Computed values

Q: What does r²SCAN give for a tetragonal Nb5Ge3(411) slab?
A: The surface energy is 2.15 J/m2.

Task: estimate the r²SCAN result for a MgTi4Co5(105) slab in #123.
Answer: surface energy 2.21 J/m2

Q: What does PBEsol give for a Fe13Ge2(11-2) slab in #2?
A: The surface energy is 2.49 J/m2.

Task: estimate the PBEsol result for a (311)-oriented surface of magnesium chromite (MgCr2O4) in #227.
Answer: surface energy 1.78 J/m2

Task: estimate the r²SCAN result for a Sc6Te2Se(100) slab in #12.
Answer: surface energy 0.93 J/m2

Q: What does r²SCAN+rVV10 give for the (110) surface of CdGeN2 in Pna21?
A: The surface energy is 1.76 J/m2.

Task: estimate the r²SCAN+rVV10 result for a TeCl(20-1) slab in #12.
Answer: surface energy 0.16 J/m2

Q: What does r²SCAN+rVV10 give for a (110)-oriented surface of arsenic monoselenide (As4Se4) in #14?
A: The surface energy is 0.20 J/m2.

Task: estimate the r²SCAN+rVV10 result for a CuGaTeS(221) slab in #9.
Answer: surface energy 0.59 J/m2

Q: What does r²SCAN give for the (331) surface of Heusler Co2NbAl in Fm-3m?
A: The surface energy is 2.87 J/m2.

Task: estimate the r²SCAN result for the (116) surface of ScIr2Si2 in I4/mmm.
Answer: surface energy 1.85 J/m2

Task: estimate the r²SCAN+rVV10 result for a Mg2CdTe3(13-3) slab in #9.
Answer: surface energy 0.44 J/m2

Q: What does r²SCAN give for a LiNbO3-type zinc tin trioxide(11-20) slab in #161?
A: The surface energy is 1.57 J/m2.

Q: What does r²SCAN give for the (10-13) surface of ZrCuGa in P63/mmc?
A: The surface energy is 1.72 J/m2.

Q: What does r²SCAN give for the (11-20) surface of Ti2Mn4Al3 in P-3m1?
A: The surface energy is 1.69 J/m2.

Q: What does r²SCAN give for a FeB-type LaCu(210) slab?
A: The surface energy is 0.93 J/m2.